Co (Fm$\bar{3}$m), Cu impurity on the (111) surface, unreconstructed, with the B step (close-packed, with a triangular microfacet), on the vicinal (332) surface with terraces 11.3 Å wide, one Cu per 7.3 Å of step, with Cu as an adatom on the terrace, in an hcp hollow by r2SCAN+rVV10 on rescaled PBEsol geometries -> Cu site moment, m(Cu) 0.1 μ_B